Simulation summary

ωB97M-V without VV10//ωB97X-D3(BJ) gives gaseous Si(nPr)Cl3 (name: trichloro(propyl)silane) a net dipole moment of 2.15 D. PBE0-D3(BJ) predicts that gaseous BH2(iPr) has a permanent electric dipole moment of 0.67 D, an energy of the highest occupied molecular orbital of -8.34 eV, a calculated HOMO–LUMO gap of 7.10 eV, a vibrational zero-point energy of 296.4 kJ/mol, a S°(298 K) of 308 J/(mol K) and an ω of the strongest IR band (harmonic) of 2638 cm^-1. scalar-relativistic r2SCAN predicts that an isolated neutral Si–Kr atom pair (lowest-lying state found, taken as positive with the positive pole at Kr) has a dipole moment at a separation of 1.1 Å of 4.58 D, a dipole moment at a separation of 1.2 Å of 4.58 D, a dipole moment at a separation of 1.3 Å of 4.64 D, a dipole moment at a separation of 1.4 Å of 4.69 D, a dipole moment at a separation of 1.5 Å of 4.72 D and a dipole moment at a separation of 1.6 Å of 4.67 D. scalar-relativistic r2SCAN gives an isolated neutral Mn–Ni atom pair (lowest-lying state found, taken as positive with the positive pole at Ni) a dipole moment at a separation of 0.6 Å of -0.54 D, a dipole moment at a separation of 0.7 Å of -2.24 D, a dipole moment at a separation of 0.8 Å of -2.49 D, a dipole moment at a separation of 0.9 Å of -2.07 D, a dipole moment at a separation of 1 Å of -2.40 D and a dipole moment at a separation of 1.1 Å of 0.18 D. PBE0-D3(BJ) gives gaseous RuBr4 a permanent electric dipole moment of 0.00 D, an energy of the highest occupied molecular orbital of -7.44 eV, a calculated HOMO–LUMO gap of 3.12 eV, a vibrational zero-point energy of 9.1 kJ/mol, a S°(298 K) of 396 J/(mol K) and an ω of the strongest IR band (harmonic) of 323 cm^-1. scalar-relativistic r2SCAN gives an isolated neutral Ne–Al atom pair (lowest-lying state found, taken as positive with the positive pole at Al) a dipole moment at a separation of 1.5 Å of -3.10 D, a dipole moment at a separation of 1.6 Å of -2.89 D, a dipole moment at a separation of 1.8 Å of -2.38 D, a dipole moment at a separation of 2 Å of -1.83 D, a dipole moment at a separation of 2.2 Å of -1.32 D and a dipole moment at a separation of 2.4 Å of -0.91 D. ωB97X-D3(BJ) predicts that gaseous Hf(CH3NCH2)(N(CH3)2)3 has a net dipole moment of 1.38 D. ωB97M-V without VV10//ωB97X-D3(BJ) gives gaseous AsS (name: arsenic monosulfide) a net dipole moment of 1.42 D. ωB97M-V without VV10//ωB97X-D3(BJ) predicts that gaseous WF2 (name: tungsten difluoride) (remark: a ground state's spin is unsure) has a net dipole moment of 0.00 D. PBE0-D3(BJ) gives gaseous ZnMe2(PH3) a permanent electric dipole moment of 1.57 D, an energy of the highest occupied molecular orbital of -6.94 eV, a calculated HOMO–LUMO gap of 6.50 eV, a vibrational zero-point energy of 250.6 kJ/mol, a S°(298 K) of 421 J/(mol K) and an ω of the strongest IR band (harmonic) of 711 cm^-1. PBE0-D3(BJ) predicts that gaseous WO(OH)4 has a permanent electric dipole moment of 3.40 D, an energy of the highest occupied molecular orbital of -9.10 eV, a calculated HOMO–LUMO gap of 6.43 eV, a vibrational zero-point energy of 152.4 kJ/mol, a S°(298 K) of 386 J/(mol K) and an ω of the strongest IR band (harmonic) of 660 cm^-1. ωB97M-V without VV10//ωB97X-D3(BJ) predicts that gaseous Se(tBu)Cl (name: (tert-butyl)chloroselenium) has a net dipole moment of 2.65 D. ωB97M-V without VV10//ωB97X-D3(BJ) predicts that gaseous InCl3(CO) (name: carbonyltrichloroindium) has a net dipole moment of 2.54 D. scalar-relativistic r2SCAN predicts that an isolated neutral V–Fe atom pair (lowest-lying state found, taken as positive with the positive pole at Fe) has a dipole moment at a separation of 0.5 Å of 0.03 D, a dipole moment at a separation of 0.6 Å of -0.84 D, a dipole moment at a separation of 0.7 Å of -1.65 D, a dipole moment at a separation of 0.8 Å of -1.94 D, a dipole moment at a separation of 0.9 Å of -1.98 D and a dipole moment at a separation of 1 Å of -1.89 D. PBE0-D3(BJ) predicts that gaseous Te(tBu)2 has a permanent electric dipole moment of 1.53 D, an energy of the highest occupied molecular orbital of -5.56 eV, a calculated HOMO–LUMO gap of 5.30 eV, a vibrational zero-point energy of 637.7 kJ/mol, a S°(298 K) of 459 J/(mol K) and an ω of the strongest IR band (harmonic) of 3023 cm^-1. ωB97M-V without VV10//ωB97X-D3(BJ) gives gaseous Co(OAc) (name: (acetato)cobalt) a net dipole moment of 2.03 D. ωB97X-D3(BJ) predicts that gaseous Hf(OSi(CH3)(OSiH3)2)Cp2Cl has a net dipole moment of 4.56 D. scalar-relativistic r2SCAN gives an isolated pair of neutral B and Mo atoms (lowest electronic state found, positive if the Mo end is positive) a dipole moment at a separation of 0.4 Å of 1.50 D, a dipole moment at a separation of 0.45 Å of 1.80 D, a dipole moment at a separation of 0.5 Å of 2.11 D, a dipole moment at a separation of 0.6 Å of 2.69 D, a dipole moment at a separation of 0.7 Å of 3.10 D and a dipole moment at a separation of 0.8 Å of 3.34 D. ωB97M-V without VV10//ωB97X-D3(BJ) gives gaseous W(NH2)3 (name: triamidotungsten) a net dipole moment of 0.00 D. ωB97X-D3(BJ) predicts that gaseous Hf(SiH3)I3 has a net dipole moment of 1.05 D. PBE0-D3(BJ) predicts that gaseous ReI3 has a permanent electric dipole moment of 0.52 D, an energy of the highest occupied molecular orbital of -6.48 eV, a calculated HOMO–LUMO gap of 2.55 eV, a vibrational zero-point energy of 4.4 kJ/mol, a S°(298 K) of 412 J/(mol K) and an ω of the strongest IR band (harmonic) of 234 cm^-1. ωB97X-D3(BJ) predicts that gaseous NbF4I has a net dipole moment of 1.80 D. scalar-relativistic r2SCAN gives an isolated pair of neutral N and Ba atoms (lowest electronic state found, positive if the Ba end is positive) a dipole moment at a separation of 1.1 Å of 2.86 D, a dipole moment at a separation of 1.2 Å of 2.90 D, a dipole moment at a separation of 1.3 Å of 3.33 D, a dipole moment at a separation of 1.4 Å of 3.85 D, a dipole moment at a separation of 1.5 Å of 4.38 D and a dipole moment at a separation of 1.6 Å of 4.95 D. scalar-relativistic r2SCAN predicts that an isolated pair of neutral B and As atoms (lowest electronic state found, positive if the As end is positive) has a dipole moment at a separation of 0.1 Å of 1.59 D, a dipole moment at a separation of 0.125 Å of -0.02 D, a dipole moment at a separation of 0.15 Å of 0.18 D, a dipole moment at a separation of 0.2 Å of 1.31 D, a dipole moment at a separation of 0.25 Å of 2.39 D and a dipole moment at a separation of 0.3 Å of 3.32 D.